Calculated properties

DFT (PBE) run on AgHF2 (10-10) surface (R-3m), 8.9 Å thick film finished: slab thickness between the outermost nuclei = 7.674 Å, minimum atomic pair distance r_min = 1.025 Å
DFT (PBEsol) run on Ho3YN4 (Pm-3m) finished: atomic volume = 14.0 A^3/atom
DFT (PBEsol) run on chalcopyrite ZnGeAs2 (110) surface (I-42d), 4.1 Å thick film finished: ionization potential (IP) = 5.38 eV
DFT (PBEsol) run on Mo2Nb2CN3 (P3m1), neutral carbon-on-nitrogen antisite defect (CN) (site 2 of 3), 32-atom cell, chemical potentials of the pure elements finished: E_form = 1.48 eV
optB86b-vdW run on Mo2WS6 (Cm), 2D sheet, thickness of 2 layers (remark: doubtful) finished: ionization potential (IP) = 5.46 eV
r2SCAN+rVV10 run on BN (P-6m2), 2D sheet, thickness of 4 layers finished: energy of cleavage = 0.42 J m⁻²
PET-OMat-S (machine-learned potential) run on L21 InAu2Lu, zinc atom occupying a gold lattice site (ZnAu), substitution level 1/16 finished: substitutional energy = 0.89 eV
PBE+D3 run on ordered Si1.5Ge0.5C (010) surface (Cc), 10.1 Å thick film (remark: doubtful: it includes the strain energy of another functional's geometry) finished: surface energy = 1.60 J m⁻²
PBE+D3 run on ordered CuCl0.75Br0.25 (P3m1) finished: computed largest eigenvalue gap in the neighborhood of the Fermi level = 0.661 eV, computed E_gap (HOMO-LUMO) = 0.661 eV
DFT (PBEsol) run on ZnTh2 (I4/mcm), cadmium atom occupying a zinc lattice site (CdZn), Cd doping level: 12.5% finished: electronic density of states near the Fermi level (within about 0.4 eV) = 1.127 states/eV per atom
DFT (PBE) run on Fe6NbGe6 (10-11) surface (P6/mmm), 7.7 Å thick film finished: average nearest-neighbor distance = 2.472 Å, slab thickness between the outermost nuclei = 6.464 Å, minimum atomic pair distance r_min = 2.365 Å
HSE06 hybrid DFT run on C, substitutional lithium (LiC) in a sheet, Li doping level: 3.12% finished: computed largest eigenvalue gap in the neighborhood of the Fermi level = 0.699 eV, computed E_gap (HOMO-LUMO) = 0.699 eV, cell spin magnetic moment = 3 μB, maximum local spin moment = 0.464 μB
r2SCAN meta-GGA run on Co6TiGe6 (10-11) surface (P6/mmm), 3.8 Å thick film finished: electronic density of states near the Fermi level (within about 0.2 eV) = 0.987 states/eV per atom
PET-OMAD-S+D3(BJ) (machine-learned potential) run on zinc-blende HgSe (F-43m), (110) surface, 17.4 Å film finished: surface energy = 0.39 J m⁻²
DFT (PBEsol) run on ordered CdZnSn0.5Ge0.5O4 (Pmm2) finished: ΔEf = -1.47 eV atom⁻¹
DFT-LDA run on SnSi7Ge7C (R3m) finished: calculated Vickers hardness (empirical relation) = 8.240 GPa, vL (polycrystal) = 6.049 km/s, polycrystalline transverse sound velocity = 3.543 km/s, θD from elastic constants = 431.2 K
PBE0 run on Hg3Cd3S2Se4 (P3m1), phosphorus atom occupying a selenium lattice site (PSe) (site 2 of 4), substitution level 1/12 finished: computed largest eigenvalue gap in the neighborhood of the Fermi level = 0.393 eV, computed E_gap (HOMO-LUMO) = 0.000 eV
DFT (PBE) run on hcp Fe (0001) surface (P6_3/mmc), 3.8 Å thick film (remark: doubtful) finished: surface energy = 2.75 J m⁻²; vs observed: Fe (Im-3m): mean surface energy = 1.95 J/m²
DFT-LDA run on InNiPdSb (100) surface (Pmn2_1), 7.3 Å thick film finished: work function Φ = 4.74 eV
MACE-MPA-0 (machine-learned potential) run on CrSi (P213), (001) surface, 6.8 Å film finished: surface energy = 2.06 J m⁻²
revPBE run on CoNiCu (Imm2), (110) surface, 10.1 Å film (remark: doubtful: it includes the strain energy of another functional's geometry) finished: surface energy = 1.49 J m⁻²
rev-vdW-DF2 run on SnPbI6 (R3), 2D sheet, thickness of 2 layers finished: ionization potential (IP) = 6.29 eV
r2SCAN meta-GGA run on Ga2Al2SnO8 (C2/m), neutral Al vacancy, 39-atom cell finished: computed largest eigenvalue gap in the neighborhood of the Fermi level = 2.576 eV, computed E_gap (HOMO-LUMO) = 0.581 eV
PBE+D3(BJ) run on Bi3SbTe6 (Cm), Br substituting for Te (site 1 of 6), 1 in 18 finished: unit-cell parameter a = 7.622 Å, b-axis lattice constant = 4.412 Å, c-axis lattice parameter = 19.85 Å, average bond length at the dopant site (3 nearest neighbors) = 3.098 Å, volumetric strain based on volume per atom = -0.115 %